WOI3 adsorbate on the silicon-terminated (112) face of tetragonal-phase WSi2 / rev-vdW-DF2 (remark: the surface itself rearranges; some starts fell apart, so it may be short-lived) / internal W-O bond length of the adsorbate 2.10 Å